DFT results

tungsten on the silicon site near the SiO₂/Si₃N₄ interface, at a depth of 1.2 Å in amorphous SiO₂ from interface 2, with 1 N and 3 O nearest neighbors by HISS (remark: one site in one model; includes a wider rearrangement of the stack; not converged with the cell's size; the same calculation in HSE06 missed its lab check) => thermodynamic charge-state transition energy (0/-2) measured from the valence band top of amorphous Si₃N₄ 4.27 eV